Relaxed structures from a DFT study of Sn on Si's site next to interstitial Li in SiO2 (P3221)

They can include metastable forms, forms that only their symmetry keeps from distorting, and reference structures, such as a clean host or a free molecule. Many lattices were held, and may come from another functional. Learned potentials proposed many of the starting structures, and made any amorphous part.

A supercell with the defect (1 Li, 96 O, 47 Si and 1 Sn atoms, net moment 1 μB), relaxed in HSE06:
145
Lattice="-12.2981 4.2602 0 -2.4596 -12.7805 0 7.3788 4.2602 10.8321" pbc="T T T"
Si -6.077 -10.58 0
Si -8.461 -6.336 0.046
Si -3.685 -6.003 0.015
Si -6.121 -1.945 0.006
Si -13.352 -6.329 0.063
O -11.844 -6.369 0.614
O -7.001 -6.044 0.643
O -2.168 -5.904 0.572
O -9.551 -1.779 0.626
O -7.104 2.499 0.636
O -4.631 -10.364 0.679
O -4.669 -1.727 0.663
O -12.015 2.52 0.655
O -12.046 -2.454 1.101
O -7.112 -2.529 1.143
O -2.19 -2.475 1.125
O -9.561 1.74 1.135
O -4.656 1.698 1.122
O -2.124 -10.992 1.203
O -9.383 -6.874 1.249
O -4.544 -6.62 1.25
Si -1.209 -6.46 1.743
Si -3.59 -10.794 1.835
Si -10.872 -6.724 1.832
Si -8.559 -2.276 1.804
Si -3.635 -2.239 1.79
Si -11.005 1.998 1.798
Si -6.09 2.002 1.79
Si -6.025 -6.48 1.855
O -1.74 -7.842 2.372
O -9.119 -3.641 2.445
O 0.762 -3.645 2.423
O -11.367 -8.083 2.523
O -6.509 -7.874 2.495
O -4.132 -3.616 2.456
O -1.616 0.609 2.507
O -6.638 0.659 2.48
O -10.913 -5.535 2.906
O -1.137 -5.364 2.926
O -8.474 -1.139 2.939
O -5.949 3.144 2.915
O -3.554 -9.64 2.96
O -6.034 -5.349 3.006
O 1.378 -1.165 2.977
O -3.531 -1.126 2.955
Si -7.485 -8.518 3.609
Si -2.603 -8.493 3.568
Si -10.071 -4.333 3.554
Si -0.152 -4.278 3.59
Si -5.056 -4.229 3.626
Si -7.57 0.005 3.62
Si -2.592 -0.01 3.631
Si -9.961 4.205 3.64
O -11.186 -3.292 4.089
O -8.443 -7.394 4.247
O 1.426 1.152 4.192
O -3.526 -7.373 4.261
O -5.969 -3.081 4.278
O -1.026 -3.14 4.316
O -8.544 1.106 4.28
O -3.531 1.126 4.276
O -1.629 -9.128 4.69
O 0.795 -4.989 4.68
O -9.138 -4.916 4.735
O -4.102 -4.861 4.766
O -6.622 -0.606 4.775
O -1.682 -0.649 4.8
O -4.127 3.618 4.783
O -9.106 3.606 4.859
Si 1.231 -6.43 5.246
Si -8.557 -6.264 5.393
Si -3.603 -6.249 5.411
Si -6.089 -1.97 5.437
Si -3.625 2.239 5.441
Si 1.335 2.274 5.351
Si -1.132 -2.008 5.457
Si -8.574 2.213 5.458
O -9.513 -2.191 5.636
O -7.104 -5.976 6.029
O -7.096 2.424 6.043
O 2.775 2.497 6.029
O -2.156 -6.026 6.081
O -4.639 -1.708 6.104
O 0.291 -1.718 6.14
O -2.176 2.461 6.107
O 0.311 -6.804 6.519
O -4.639 -6.737 6.544
O 0.312 1.788 6.502
O -7.088 -2.491 6.585
O -2.166 -2.504 6.6
O 2.737 -2.493 6.64
O -4.632 1.748 6.598
O -7.08 5.995 6.563
Si -8.65 -2.336 6.993
Si -6.096 -6.492 7.179
Si -1.121 -6.54 7.208
Si -3.617 -2.241 7.226
Si -6.114 1.962 7.233
Si -1.105 2.013 7.218
Si 3.763 1.994 7.204
Si 1.308 -2.203 7.304
O 3.323 -5.275 7.81
O -9.044 -3.679 7.805
O -4.158 4.907 7.811
O -1.638 -7.908 7.879
O -4.157 -3.579 7.919
O 0.782 -3.585 7.922
O -1.543 0.623 7.928
O 3.232 0.635 7.88
O -6.513 0.594 7.956
O -6.013 -5.387 8.347
O -6.03 3.152 8.329
O -1.015 -5.429 8.369
O -3.515 -1.066 8.367
O -1.044 3.13 8.376
O 3.831 3.117 8.358
O 1.359 -1.066 8.45
Si 2.329 -8.53 8.979
Si -5.11 -4.254 9.037
Si -0.111 -4.288 9.048
Li -5.064 0.018 8.975
Si -5.073 4.264 8.97
Si -0.145 4.293 9.033
Si -2.472 -0.019 9.058
Si 2.265 0.117 9.065
Sn 4.355 -4.418 9.258
O 3.582 -2.633 9.53
O 1.395 -7.399 9.643
O 1.296 1.303 9.579
O -1.107 5.441 9.62
O -6.086 -3.158 9.694
O -1.076 -3.182 9.713
O -3.517 1.065 9.685
O -5.976 5.386 9.68
O -4.091 3.602 10.072
O 5.724 3.635 10.141
O -4.17 -4.878 10.189
O 0.826 -4.912 10.206
O -1.641 -0.698 10.239
O -6.165 -0.593 10.308
O 0.724 3.726 10.27
O 3.122 -0.3 10.378
Si -3.618 2.261 10.807
Si 6.221 2.264 10.815
Si -1.178 6.522 10.817
